DFT results

| Crystal | Symmetry | Method | Remark | Surface formation energy [J/m^2] |
|---|---|---|---|---|
| ScHfAlSi2(010) surface | Imm2 | r2SCAN meta-GGA | - | 1.6 |
| kesterite Ag2ZnSnTe4(100) surface | - | r²SCAN+rVV10 | perhaps lowered by a distortion | 0.5 |